DFT results

When cubic GeH$_4$ (space group #217) (under an applied pressure of 1 GPa) is calculated with HSE06+BSE, the lowest direct exciton binding energy is 1.404 eV, the spectral position of the lowest-energy bright exciton is 6.291 eV and the n$_{BSE}$(589 nm) is 1.869.
We ran HSE06+BSE on rhombohedral CCdN$_2$ (space group #166) and found that its lowest direct exciton binding energy is 0.448 eV and its n$_{BSE}$(589 nm) is 2.162.